Calculated properties

At the r2SCAN level, a substitutional H impurity at the O site (site 5 of 5) in orthorhombic BaTiO3 (space group C2221, orthorhombic) (1 in every 18 substituted) shows a ΔE_sub of 4.52 eV. According to PET-OMAD-S (machine-learned potential), a substitutional Al impurity at the Ga site in hexagonal YCu3Ga2 (space group P6/mmm, hexagonal) (1 in every 12 substituted) has a ΔE_sub of -0.01 eV. At the PBEsol level, a substitutional As impurity at the Si site in orthorhombic MoIrSi (space group Pnma, orthorhombic) (1 in every 8 substituted) shows a ΔE_sub of 1.25 eV. At the HSE06 level, a substitutional Mo impurity at the Fe site (15-fold site) in η-Fe5Si3 (1 in every 20 substituted) (remark: doubtful: the cell isn't fully relaxed) shows a ΔE_sub of -0.57 eV. According to N12, a substitutional Ir impurity at the Pd site (6-fold site) in trigonal Pd2TlSe3 (space group P-3m1, trigonal) (1 in every 12 substituted) has a ΔE_sub of 0.37 eV. According to r2SCAN-L, a substitutional La impurity at the Sr site in tetragonal BaSr4Ca4 (space group I4/mmm, tetragonal) (1 in every 12 substituted) (remark: doubtful: it includes the strain energy of another functional's geometry) has a ΔE_sub of 0.46 eV. At the r2SCAN+D3(BJ)-ATM level, a substitutional Sr impurity at the Ba site in hexagonal BaPtCu (space group P-6m2, hexagonal) (1 in every 8 substituted) shows a ΔE_sub of -0.05 eV. According to MS-PBEl, Ti substituting for V (next to 3 Ge and 7 Si) in V2Mo2Ge3Si5 (space group Amm2) (1 in 6) (remark: doubtful: it includes the strain energy of another functional's geometry) has a ΔE_sub of -0.08 eV. At the r2SCAN level, a substitutional B impurity at the Zn site (4-fold site) in orthorhombic Zn2HfO4 (space group Imma, orthorhombic) (1 in every 8 substituted) shows a ΔE_sub of 2.23 eV. According to PBEsol, a substitutional Sr impurity at the La site in rhombohedral LaY3O6 (space group R3, rhombohedral) (1 in every 4 substituted) has a ΔE_sub of 3.65 eV. According to PBEsol, a substitutional Sb impurity at the Mg site in tetragonal Mg2AgInS4 (space group I-42m, tetragonal) (1 in every 10 substituted) has a ΔE_sub of 4.42 eV. At the r2SCAN level, a substitutional Sc impurity at the Zr site (next to 2 Nb and 6 Rh) in monoclinic Zr6NbRh5 (space group C2/m, monoclinic) (1 in every 12 substituted) shows a ΔE_sub of -0.25 eV.